- monoclinic diyttrium triselenide (Y2Se3) (space group P2_1/m, no. 11): r2SCAN+rVV10 E_form -2.16 eV atom⁻¹
- tetragonal Zr2ZnIn (space group I4/mmm, no. 139): HSE06 E_form -0.32 eV atom⁻¹